In9Au4La11 in Cmmm, orthorhombic
functional: r²SCAN
electrons per atom (filled shells, In 5s): 1.2
band centre from the Fermi level (filled shells, In 5s): -5.43 eV
electrons per atom (filled shells, In 5p): 2.1
band centre from the Fermi level (filled shells, In 5p): -1.68 eV

SrRbAsS4 in P21/m, monoclinic
functional: r2SCAN+rVV10
electrons per atom (filled shells, Rb 4p): 6.0
band centre from the valence band top (filled shells, Rb 4p): -9.90 eV
electrons per atom (filled shells, As 4s): 1.4
band centre from the valence band top (filled shells, As 4s): -12.70 eV
electrons per atom (filled shells, As 4p): 2.8
electrons per atom (filled shells, S 3p): 4.8